Compound; Space group; Case; Functional; Computed E_gap [eV]; lab value
rhombohedral Au₃TaSeS₃; R3m; -; WC; 0.29; -
orthorhombic niobium tin carbide (Nb₂SnC); Cmcm; -; HSE06 hybrid DFT; 0.00; Nb2SnC (P63/mmc): band gap 0 eV (a metal, no gap)
Pb₃S₂I₂; -; slab model of the (110) surface, slab thickness of about 12 Å, surface indexed in the ordered cell; HSE06 hybrid DFT; 2.34; -
Mg6InBi5; P-1; (010) surface, 19.6 Å film; HSE06 hybrid DFT; 0.00; -